{"compound": "Th2SiO6", "space_group": "#15", "method": "hybrid DFT (HSE06)", "computed Eg^dir [eV]": 6.18}
{"compound": "NaAgI2", "space_group": "#156", "method": "r²SCAN+rVV10", "density ρ [g/cm3]": 4.17, "ΔE vs. competing phases [meV atom⁻¹]": 86, "atomization energy per atom [eV per atom]": 2.59}
{"compound": "CaC2-II", "space_group": "C2/c", "method": "hybrid DFT (HSE06)", "computed Eg^dir [eV]": 4.02, "density ρ [g/cm3]": 2.20, "ΔE vs. competing phases [meV atom⁻¹]": 95, "observed": "density 2.17 g/cm³ (II, X-ray density)"}
{"compound": "KCuF4", "space_group": "#36", "method": "r²SCAN+rVV10", "density ρ [g/cm3]": 3.66, "ΔE vs. competing phases [meV atom⁻¹]": -2, "atomization energy per atom [eV per atom]": 3.65}
{"compound": "ThRhGe", "space_group": "#62", "method": "DFT (r2SCAN)", "cell volume per atom [Å3/atom]": 20}
{"compound": "ReO3", "space_group": "#194", "method": "DFT (PBE)", "compression modulus [GPa]": 216, "observed": "ReO3 (phase not stated): bulk modulus 200 GPa (isothermal, linear P-V fit below 0.5 GPa, static compression)"}
{"compound": "BeCr2Se4", "space_group": "#227", "method": "DFT (r2SCAN)", "total magnetic moment per atom [Bohr magnetons per atom]": 0.0}
{"compound": "Mn4CoGe4", "space_group": "Pmm2", "method": "DFT (r2SCAN)", "cell volume per atom [Å3/atom]": 15}
{"compound": "CsBr3", "space_group": "I4/mcm", "method": "diffusion Monte Carlo on cohesion (with LDA's fixed nodes, against r²SCAN+rVV10)", "cohesive energy correction ΔE_coh from diffusion quantum Monte Carlo [eV per atom]": -0.14}
{"compound": "Li2BeH4", "space_group": "#62", "method": "DFT (r2SCAN)", "formation energy from the elements [eV per atom]": -0.4}
{"compound": "tetragonal PbTeO3", "method": "DFT (r2SCAN)", "density ρ [g/cm3]": 7.36, "ΔE vs. competing phases [meV atom⁻¹]": -10, "atomization energy per atom [eV per atom]": 3.94, "observed": "PbTeO3 (cubic): density 7.39 g/cm³ (directly measured density)"}
{"compound": "VTcO4", "space_group": "#7", "method": "r²SCAN+U", "total magnetic moment per atom [Bohr magnetons per atom]": 0.0}
{"compound": "sulvanite-type Cu3NbSe4", "method": "DFT (PBE)", "total magnetic moment per atom [Bohr magnetons per atom]": 0.0}
{"compound": "KAuI2", "space_group": "I4/mcm", "method": "r²SCAN+rVV10", "compression modulus [GPa]": 14}
{"compound": "Zr2BiTe", "space_group": "#187", "method": "DFT (r2SCAN)", "density ρ [g/cm3]": 8.51, "ΔE vs. competing phases [meV atom⁻¹]": 108, "atomization energy per atom [eV per atom]": 4.63, "Fermi-level density of states [per eV per atom]": 0.75}
{"compound": "Na2NiTiO4", "space_group": "#10", "method": "DFT (r2SCAN)", "formation energy from the elements [eV per atom]": -2.3}